Computed values

amorphous SiO$_{2}$ with 4.1 OH/nm², reaction O-H* + HfCp(NMe2)3 → O-Hf(C5H5)(NMe2)2* + HNMe2 (HfCp(NMe2)3 = (cyclopentadienyl)tris(dimethylamido)hafnium), 1.45 nm² cell, gas at 10 Pa; transition-state theory on ωB97M-V//r2SCAN+rVV10 (remark: r2SCAN+rVV10 missed its lab check on sticking probabilities; one patch of a glass that a learned potential made; the slab has a lower form); log10 of the net rate per site in s⁻¹ at 150 °C, for this reaction in the absence of competing ones: 4.1; log10 of the net rate per site in s⁻¹ at 250 °C, for this reaction in the absence of competing ones: 4.1; log10 of the net rate per site in s⁻¹ at 350 °C, for this reaction in the absence of competing ones: 4.0; log10 of the net rate per site in s⁻¹ at 450 °C, for this reaction in the absence of competing ones: 4.0